Calculated properties

## Al2Ti (Cmmm), stoichiometric crystal, with the a axis shorter than b
PBEsol + transition-state theory with r2SCAN vibrations results
remark: the same calculation in r2SCAN missed its lab check on diffusion in compounds; a lower path may exist
-d ln D/d(1/kBT) at 300 °C, D being the net-transport (not tracer) diffusivity of Al along b: 3.33 eV
log₁₀ of the b-axis Al diffusivity for net mass transport (not the tracer diffusivity) in cm²/s at 100 °C: -45.4
log₁₀ of the b-axis Al diffusivity for net mass transport (not the tracer diffusivity) in cm²/s at 300 °C: -29.7
log₁₀ of the b-axis Al diffusivity for net mass transport (not the tracer diffusivity) in cm²/s at 400 °C: -25.4